{"compound": "cubic MgNbRuAl", "space_group": "F-43m", "method": "vdW-DF", "cell volume per atom [Å³ per atom]": 16.2}
{"compound": "monoclinic Sc2ZrTaN4", "space_group": "P2/m", "system": "uniaxially strained by +1.5% along [001]", "method": "r2SCAN", "cell length a [angstrom]": 5.471, "lattice constant b [angstrom]": 3.152, "c lattice constant [angstrom]": 5.606, "density ρ [g cm⁻³]": 7.618, "average nearest-neighbor distance [angstrom]": 2.234, "minimum first-shell distance around N [angstrom]": 2.218}
{"compound": "monoclinic Pb2Hf2ZrO8", "space_group": "C2/m", "system": "at 5 gigapascals", "method": "WC", "mh* (harmonic average over directions) [m_e]": 0.733}
{"compound": "cubic LiHfRhGe", "space_group": "F-43m", "method": "vdW-DF-C09", "effective mass of electrons [m_e]": 0.56}
{"compound": "monoclinic Pd3Mn7", "space_group": "C2/m", "method": "PET-OMat-S (machine-learned potential)", "cell volume per atom [Å³ per atom]": 14.6}
{"compound": "CuGaSi2O6", "space_group": "R3", "system": "+1% biaxial strain in the (0001) plane", "method": "TASK", "effective mass of electrons [m_e]": 0.41}
{"compound": "triclinic C18H12Cl4", "space_group": "P-1", "method": "rVV10", "remark": "doubtful: the cell isn't fully relaxed", "cell volume per atom [Å³ per atom]": 11.6}
{"compound": "Ru2Si", "space_group": "P63/mmc", "method": "WC", "DOS near EF (about ±0.2 eV) [states/eV per atom]": 1.333}
{"compound": "cubic ordered Mg0.5Zn0.5Pt3", "space_group": "Fm-3m", "system": "under biaxial strain of -1.6% in the (111) plane", "method": "WC", "DOS near EF (about ±0.2 eV) [states/eV per atom]": 0.863}
{"compound": "Mn3Si4", "space_group": "I4/mmm", "system": "spins ferromagnetic", "method": "PBEsol", "cell volume per atom [Å³ per atom]": 10.9}
{"compound": "tetragonal Rh5Zn4Al", "space_group": "P4/mmm", "method": "PBEsol", "remark": "without LO-TO splitting", "maximum zone-center phonon frequency (no LO-TO splitting) [1/cm]": 342}
{"compound": "Ag2FeCuP2O8", "space_group": "P-4", "method": "PET-OMat-S (machine-learned potential)", "remark": "doubtful: it relaxed to a cell whose proportions differ from the given one's by over 8%", "elastic tensor component C44 [GPa]": 17.99, "Poisson's ratio (Hill)": 0.368}
{"compound": "NbAgGe2", "space_group": "P4/nmm", "method": "LDA", "cell volume per atom [Å³ per atom]": 16.0}
{"compound": "orthorhombic Ca2SmIr", "space_group": "Cmcm", "method": "HSE06", "DOS near EF (about ±0.2 eV) [states/eV per atom]": 0.490, "near-EF spin polarization [%]": 13.07, "largest local magnetic moment (spin contribution) [Bohr magnetons]": 5.858}
{"compound": "monoclinic silicon dioxide", "space_group": "P2_1", "system": "applied [100]–[010] shear of +1.5%", "method": "PBEsol", "effective mass of electrons [m_e]": 0.55, "measured": "SiO2 (amorphous): electron mass 0.5 m_e (film, tunnelling effective mass, thermally grown thin oxide, Fowler-Nordheim tunnelling)"}
{"compound": "rhombohedral HfNb3O8", "space_group": "R-3m", "system": "cell parameters taken from HfZr3O8", "method": "PBEsol+DMFT", "largest long-lived d-shell local moment in the paramagnetic state [Bohr magnetons]": 0.925, "max. d-shell μ_inst [Bohr magnetons]": 1.481}
{"compound": "monoclinic Ge2SnC2", "space_group": "C2/m", "method": "PBEsol", "remark": "doubtful: the k-mesh, or the interpolation on it, may be too coarse", "DOS near EF (about ±0.2 eV) [states/eV per atom]": 0.284}
{"compound": "Cu4PbSiS4Se2", "space_group": "Cm", "method": "LDA (VWN)", "DOS near EF (about ±0.4 eV) [states/eV per atom]": 0.339}
{"compound": "KVHFBr2", "space_group": "Pmmm", "method": "PBEsol", "density ρ [g cm⁻³]": 3.608, "average nearest-neighbor distance [angstrom]": 2.314, "cell length a [angstrom]": 3.717, "lattice constant b [angstrom]": 3.863, "c lattice constant [angstrom]": 8.649, "mean radius of the first coordination shell around the bromine site [angstrom]": 2.494}
{"compound": "Sr4Bi2S", "space_group": "I4/mmm", "method": "r2SCAN", "remark": "doubtful", "mean electronic dielectric constant ε∞": 8.905, "long-wavelength index of refraction (isotropic average)": 2.984}
{"compound": "tetragonal ZrNb9", "space_group": "P4/mmm", "method": "SevenNet-l3i5 (machine-learned potential)", "cell volume per atom [Å³ per atom]": 18.8}
{"compound": "monoclinic C2H3AgClN", "space_group": "P2_1/m", "system": "at 3 gigapascals", "method": "HSE06+D3", "calculated lowest direct band-gap energy E_dir [eV]": 4.357}
{"compound": "tetragonal FeMn5", "space_group": "P4/mmm", "method": "SevenNet-l3i5 (machine-learned potential)", "cell volume per atom [Å³ per atom]": 10.7}
{"compound": "triclinic C20F14N4", "space_group": "P-1", "system": "at 3 gigapascals", "method": "DD-RSH-CAM", "calculated lowest direct band-gap energy E_dir [eV]": 3.818}